Calculated properties

- GaCu2Ba2F12 [P-1]: r²SCAN averaged Ba self-IFC 74 N/m, averaged Cu self-IFC 315 N/m, averaged Ga self-IFC 348 N/m, averaged F self-IFC 111 N/m